| Crystal | Method | Remark | Harmonic free energy of adsorption at 10 Pa (200 °C) [eV] | Harmonic free energy of adsorption at 10 Pa (300 °C) [eV] | Harmonic free energy of adsorption at 10 Pa (400 °C) [eV] |
|---|---|---|---|---|---|
| SiCl$_3$I adsorbed on C54-TiSi$_2$(111) with Si termination | r²SCAN+rVV10//rev-vdW-DF2 | the same calculation in rev-vdW-DF2 missed its lab check on binding energies | 0.82 | 1.07 | 1.32 |